Task: estimate the BEEF-vdW result for orthorhombic C2 Co1 Lu1 (Amm2, #38).
Answer: net moment 0.00 μB per atom